Calculated properties

r2SCAN gives interstitial C near the nitrided SiO$_{2}$/4H-SiC(11$\bar{2}$0) interface (0.1 Å into the amorphous SiO2 from interface 2, bonded to 1 H + 1 N + 1 Si at charge +2, bonded to 1 O + 2 Si at charge -2) (remark: one site in one model; one charge is only metastable; the defect moves or rebonds away from this site; the same calculation in HSE06 missed its lab check) a transition level above valence band of 4H-SiC (+2/+1) of -0.24 eV and a transition level above valence band of 4H-SiC (+1/0) of -0.08 eV. HISS gives a C dangling bond (backed by three Si) with added OH near the interface of Al2O3 on 4H-SiC(0001) (1.0 Å into the 4H-SiC from interface 2, the C face, (000-1), of 4H-SiC against Al2O3) (remark: one site in one model; a metastable level in HSE06; a lower structure may be missing; includes a wider rearrangement of the stack; involves a charge that breaks a bond of the interface's own; the carrier is trapped on other atoms nearby; its depth differs with its charge; the same calculation in HSE06 missed its lab check) a transition level above valence band of 4H-SiC (0/-2) of 1.39 eV and a transition level above valence band of 4H-SiC (-1/-2) of 0.36 eV.